CsNa2Bi [Fm-3m] was studied in LDA, where its formation energy equals -0.47 eV/atom.
CuCr2IO6 [R3] was studied in HSE (remark: doubtful: it includes the strain energy of another functional's geometry), where its formation energy equals -1.13 eV/atom.
Al2Nb2C3 [C2/m] was studied in GGA-PBEsol, where its formation energy equals -0.04 eV/atom.
Within GGA-PBEsol, KTaO2 [P63/mmc] is found to have a formation energy of -2.19 eV/atom.
Within GGA-PBEsol, Pd3Au2Al [Cmmm] is found to have a formation energy of -0.46 eV/atom.
VMoF6 [R-3] was studied in GGA-PBEsol, where its formation energy equals -2.52 eV/atom.
Within PET-OMAD-S (machine-learned potential), TaSn2 [Fddd] is found to have a formation energy of -0.09 eV/atom.
In4GaAs4Bi [R3m] was studied in GGA-PBEsol, where its formation energy equals -0.14 eV/atom.